Computed values

MgAuIn (F-43m), (110) slab, film thickness 6.8 Å by r2SCAN => average nearest-neighbor distance 2.748 Å, extent of the slab's atomic coordinates along the surface normal 4.792 Å, separation of the closest pair of atoms 2.696 Å
Nb4MoGe3 (I4/mcm), (101) slab, film thickness 9.0 Å by r2SCAN => average nearest-neighbor distance 2.621 Å, extent of the slab's atomic coordinates along the surface normal 7.559 Å, separation of the closest pair of atoms 2.499 Å
Na2Cu2ZrS4 (C2/m), (010) slab, film thickness 5.5 Å by HSE06 => average nearest-neighbor distance 2.409 Å, extent of the slab's atomic coordinates along the surface normal 6.034 Å, separation of the closest pair of atoms 2.192 Å
BaCuSi (P4/nmm), (100) slab, film thickness 8.3 Å by r2SCAN => average nearest-neighbor distance 2.619 Å, extent of the slab's atomic coordinates along the surface normal 6.562 Å, separation of the closest pair of atoms 2.247 Å
Sm-type Li, (0001) slab, film thickness 22.3 Å by r2SCAN => average nearest-neighbor distance 3.022 Å, extent of the slab's atomic coordinates along the surface normal 19.99 Å, separation of the closest pair of atoms 2.960 Å
PdIn (C2/m), (100) surface, 17.7 Å film by r2SCAN => average nearest-neighbor distance 2.720 Å, extent of the slab's atomic coordinates along the surface normal 17.14 Å, separation of the closest pair of atoms 2.662 Å
LaLuO3 (P3m1), (11-20) slab, film thickness 7.5 Å by r2SCAN => average nearest-neighbor distance 2.189 Å, extent of the slab's atomic coordinates along the surface normal 6.003 Å, separation of the closest pair of atoms 2.117 Å
PbZnSe2 (P63mc), sheet, 1 layer by rev-vdW-DF2 => average nearest-neighbor distance 2.603 Å, height difference Δz between the highest and lowest atoms 4.893 Å, cell length a 4.048 Å